{"compound": "CaTa2O6", "space_group": "Pnma", "system": "(201) surface, against: InP", "method": "HSE06, as a correction to r2SCAN", "E_vac − E_VBM (HSE06) [eV]": 7.54, "electron affinity (EA) from the HSE06 hybrid functional [eV]": 2.38}
{"compound": "monoclinic Ag₂CdSeSiTe₃", "space_group": "Cm", "system": "(221) slab", "method": "HSE06, as a correction to r2SCAN+rVV10", "E_vac − E_VBM (HSE06) [eV]": 5.49, "electron affinity χ of the lowest-energy surface calculated with HSE06 [eV]": 4.24}
{"compound": "rhombohedral F₆NiZn", "space_group": "R3̄", "system": "(011̄2) slab", "method": "HSE06, as a correction to r2SCAN+rVV10", "E_vac − E_VBM (HSE06) [eV]": 11.62}
{"compound": "hexagonal BaO₄Pb₃", "space_group": "P6̄2c", "system": "(101̄0) slab, against: GaAs", "method": "HSE06, as a correction to r2SCAN+rVV10", "remark": "the crystal distorts in a learned potential", "E_vac − E_VBM (HSE06) [eV]": 4.89, "electron affinity (EA) from the HSE06 hybrid functional [eV]": 2.02}